| Formula | Case | Functional | Remark | ¹⁷O C_Q [MHz] | EFG asymmetry parameter η |
|---|---|---|---|---|---|
| reduced-density amorphous InGaZnO₄ (ρ = 4.75 g cm⁻³) | O atom (bonded to 1 In and 2 Ga; 3.32 Å from the defect) at an O vacancy (charge 0; the missing O was bonded to 3 In and 1 Ga; nearest metals In at 2.0 Å, Ga at 2.0 Å, In at 2.2 Å, In at 2.5 Å and Zn at 3.5 Å) | r2SCAN | such values missed their lab check; a learned potential made the glass | 4.21 | 0.44 |